Calculated properties

[r2SCAN] Sr4Hg3Ga in Pmm2: incompressibility = 29 GPa